When Mg3ZnO4 (space group R-3m) (+1% uniaxial strain along [11-20]) is calculated with r2SCANh, the computed lowest direct bandgap is 4.725 eV. We ran HSE06@PBE on Ge8S2Se5Te (space group Pm) (+2% uniaxial strain along [100]) and found that its computed lowest direct bandgap is 1.235 eV.